Simulation summary

## Ti4HfCN4 (R3m)
PET-MAD-S 1.6 (machine-learned potential) results
softest optical mode frequency at q = 0 (negative if unstable): 106.2 cm-1

## AgCuCl2 (R3m), 6 GPa
DFT (PBE) results
theoretical energy gap: 0.51 eV

## Nb3Ti2Ge3 (P6_3/mcm)
DFT (PBEsol) results
average volume per atom: 15.9 Å³ per atom

## Li2MnCoAs2 (P-4m2)
DFT (PBE) results
remark: doubtful
magnetic moment per atom: 0.28 μB per atom

## SnSi5Ge5C (Pm), +2% uniaxial deformation along [100]
r2SCAN meta-GGA results
density of states N(E) averaged over approximately E_F ± 0.4 eV: 0.085 states/eV per atom
strain energy: 3.527 meV atom⁻¹
tension-positive uniaxial stress: 2.837 GPa

## SnGeO4 (I-4m2), -1.2% uniaxial strain along [001]
r2SCAN meta-GGA results
remark: without LO-TO splitting
maximum zone-center phonon frequency (no LO-TO splitting): 813 cm-1

## GaB2Sb2P (Amm2)
r2SCAN+rVV10 results
average volume per atom: 23.1 Å³ per atom

## Al7P4As2Sb (P1), at the lattice parameters of Ga7P4As2Sb
DFT (PBEsol) results
remark: doubtful
CBM effective mass: 0.32 m_e

## Be3ZnO4 (Amm2), +1.5% uniaxial strain along [010]
r2SCAN meta-GGA results
harmonic mean of the directional hole effective masses: 1.387 m_e

## Si3CGe2 (P3m1), at 4 GPa
DFT-LDA results
density of states N(E) averaged over approximately E_F ± 0.2 eV: 0.153 states/eV per atom

## YAl4N5 (Immm)
MACE-MPA-0+D3(BJ) (machine-learned potential) results
shear modulus (VRH average): 107.1 GPa
E_Hill: 277.2 GPa

## InGaSe2 (R3m)
vdW-DF-cx results
B_0: 30 GPa

## Ga2AlNAs2 (Imm2)
MACE-MPA-0 (machine-learned potential) results
ΔH_f: -0.39 eV/atom

## La3Pb (Pm-3m)
DFT (PBEsol) results
remark: without LO-TO splitting
maximum zone-center phonon frequency (no LO-TO splitting): 119 cm-1

## TiMoCoAl5 (P4/mmm), +0.5% uniaxial strain along [100]
EAM (force field) results
average volume per atom: 16.1 Å³ per atom

## Tl6SiGeF14 (Cmmm), -1.2% (100) biaxial strain
PET-OMat-S (machine-learned potential) results
average volume per atom: 17.9 Å³ per atom